{"formula": "yttrium platinum arsenide (Y2PtAs2)", "sg": "#186", "case": "(10-10) face, 14.7 Å film", "xc": "HSE06", "remark": "doubtful: it includes the strain energy of another functional's geometry", "surface energy [J/m²]": 1.5}
{"formula": "yttrium indium telluride (Y5InTe4)", "sg": "#87", "case": "(100) face, 9.6 Å film", "xc": "r2SCAN+SOC", "remark": "doubtful: it includes the strain energy of another functional's geometry", "surface energy [J/m²]": 0.8}
{"formula": "CaAgBi intermetallic", "sg": "#186", "case": "(10-10) face, 16.7 Å film", "xc": "LDA", "remark": "doubtful: it includes the strain energy of another functional's geometry", "surface energy [J/m²]": 1.0}
{"formula": "potassium zinc phosphide (KZnP)", "sg": "#194", "case": "(11-20) face, 10.1 Å film", "xc": "r2SCAN+rVV10", "surface energy [J/m²]": 0.7}
{"formula": "Cu2HfS3", "sg": "P21/m", "case": "(010) surface, 3.6 Å film", "xc": "r2SCAN+D3(BJ)", "surface energy [J/m²]": 0.5}
{"formula": "HoIn3 intermetallic", "sg": "#221", "case": "(111) face, 5.3 Å film", "xc": "BEEF-vdW", "surface energy [J/m²]": 0.6}
{"formula": "Ti4Ag3", "sg": "I4/mmm", "case": "(110) surface, 6.1 Å film", "xc": "r2SCAN+rVV10", "surface energy [J/m²]": 2.1}
{"formula": "Sc6RuGa2 intermetallic", "sg": "#189", "case": "(10-10) face, 6.6 Å film", "xc": "PBEsol", "surface energy [J/m²]": 1.4}
{"formula": "Ni5Ge", "sg": "Cmmm", "case": "(100) surface, 7.1 Å film", "xc": "HSE06", "remark": "doubtful: it includes the strain energy of another functional's geometry", "surface energy [J/m²]": 1.8}
{"formula": "strontium lanthanum oxide (SrLaO4)", "sg": "#8", "case": "(010) face, 4.1 Å film", "xc": "PBEsol", "surface energy [J/m²]": 0.7}
{"formula": "LaYInGa intermetallic", "sg": "#216", "case": "(110) face, 5.3 Å film", "xc": "optB88-vdW", "remark": "doubtful: it includes the strain energy of another functional's geometry", "surface energy [J/m²]": 0.9}
{"formula": "PdAg intermetallic", "sg": "#187", "case": "(11-20) face, 4.2 Å film", "xc": "PET-MAD-S 1.6 (machine-learned potential)", "surface energy [J/m²]": 1.4}
{"formula": "Mg3Y3Au2Ga intermetallic", "sg": "#189", "case": "(10-10) face, 13.1 Å film", "xc": "r2SCAN+SOC", "remark": "doubtful: it includes the strain energy of another functional's geometry", "surface energy [J/m²]": 1.3}
{"formula": "scandium nickel phosphide (ScNi2P2)", "sg": "#139", "case": "(100) face, 3.7 Å film", "xc": "HSE06", "remark": "doubtful: it includes the strain energy of another functional's geometry", "surface energy [J/m²]": 1.7}
{"formula": "AgAsO3", "sg": "#12", "case": "(110) face, 8.2 Å film", "xc": "PBEsol", "surface energy [J/m²]": 0.7}
{"formula": "HfRuCoAl intermetallic", "sg": "#216", "case": "(110) face, 8.6 Å film", "xc": "MACE-MPA-0 (machine-learned potential)", "surface energy [J/m²]": 2.0}